First-principles data

crystal & symmetry & method & remark & mixing enthalpy with respect to P-1 Sb4Se3Te3 and P-1 Sb4Se3S3 [meV/atom] \\
\hline
ordered Sb2Se1.5TeS0.5 & Cm & DFT-HSE06 & doubtful: it includes the strain energy of another functional's geometry & 12.25 \\